(SiO₂)₀.₉₀₇(B₂O₃)₀.₀₉₃ glass / r2SCAN+rVV10 (remark: a learned potential made the glass; the cells have voids) / harmonic heat capacity (500 K): 0.999 J/(g K) / harmonic heat capacity (600 K): 1.07 J/(g K)
amorphous Si88Zr12 oxide / r2SCAN+rVV10 (remark: a learned potential made the glass) / harmonic heat capacity (500 K): 0.875 J/(g K) / harmonic heat capacity (600 K): 0.931 J/(g K)
amorphous Ge17Se50Te33 / r2SCAN+rVV10 (remark: a learned potential made the glass) / harmonic heat capacity (500 K): 0.261 J/(g K) / harmonic heat capacity (600 K): 0.262 J/(g K)
amorphous Zr77Ti23 oxide / r2SCAN+rVV10 (remark: a learned potential made the glass) / harmonic heat capacity (500 K): 0.588 J/(g K) / harmonic heat capacity (600 K): 0.608 J/(g K)
(In₂O₃)₀.₄₂₁(Al₂O₃)₀.₁₆₇(ZnO)₀.₂₅₄(SnO₂)₀.₁₅₉ glass / r2SCAN+rVV10 (remark: a learned potential made the glass) / harmonic heat capacity (100 K): 0.178 J/(g K) / harmonic heat capacity (150 K): 0.263 J/(g K) / harmonic heat capacity (200 K): 0.330 J/(g K) / harmonic heat capacity (250 K): 0.380 J/(g K) / harmonic heat capacity (300 K): 0.417 J/(g K) / harmonic heat capacity (400 K): 0.464 J/(g K)
(Ta₂O₅)₀.₅₆₂(WO₃)₀.₄₃₈ glass / r2SCAN+rVV10 (remark: a learned potential made the glass) / harmonic heat capacity (500 K): 0.354 J/(g K) / harmonic heat capacity (600 K): 0.367 J/(g K)
Si₁₃Sb₅₁Te₃₆ glass / r2SCAN+rVV10 (remark: a learned potential made the glass) / harmonic heat capacity (500 K): 0.220 J/(g K) / harmonic heat capacity (600 K): 0.221 J/(g K)
Ge₁₅As₁₇Sb₅Te₆₃ glass / r2SCAN+rVV10 (remark: a learned potential made the glass) / harmonic heat capacity (100 K): 0.179 J/(g K) / harmonic heat capacity (150 K): 0.202 J/(g K) / harmonic heat capacity (200 K): 0.212 J/(g K) / harmonic heat capacity (250 K): 0.217 J/(g K) / harmonic heat capacity (300 K): 0.220 J/(g K) / harmonic heat capacity (400 K): 0.223 J/(g K)
amorphous Hf79La21 oxynitride with 7% N / r2SCAN+rVV10 (remark: a learned potential made the glass) / harmonic heat capacity (500 K): 0.320 J/(g K) / harmonic heat capacity (600 K): 0.330 J/(g K)
(ZrO₂)₀.₄₂(HfO₂)₀.₃₂(SiO₂)₀.₂₆ glass / r2SCAN+rVV10 (remark: a learned potential made the glass) / harmonic heat capacity (100 K): 0.157 J/(g K) / harmonic heat capacity (150 K): 0.241 J/(g K) / harmonic heat capacity (200 K): 0.307 J/(g K) / harmonic heat capacity (250 K): 0.358 J/(g K) / harmonic heat capacity (300 K): 0.397 J/(g K) / harmonic heat capacity (400 K): 0.449 J/(g K)
Sb₃₁Se₅₆S₁₃ glass / r2SCAN+rVV10 (remark: a learned potential made the glass) / harmonic heat capacity (100 K): 0.213 J/(g K) / harmonic heat capacity (150 K): 0.247 J/(g K) / harmonic heat capacity (200 K): 0.263 J/(g K) / harmonic heat capacity (250 K): 0.272 J/(g K) / harmonic heat capacity (300 K): 0.277 J/(g K) / harmonic heat capacity (400 K): 0.282 J/(g K)
(La₂O₃)₀.₅(Al₂O₃)₀.₃₈₇(ZrO₂)₀.₁₁₃ glass / r2SCAN+rVV10 (remark: a learned potential made the glass) / harmonic heat capacity (100 K): 0.186 J/(g K) / harmonic heat capacity (150 K): 0.271 J/(g K) / harmonic heat capacity (200 K): 0.335 J/(g K) / harmonic heat capacity (250 K): 0.383 J/(g K) / harmonic heat capacity (300 K): 0.419 J/(g K) / harmonic heat capacity (400 K): 0.465 J/(g K)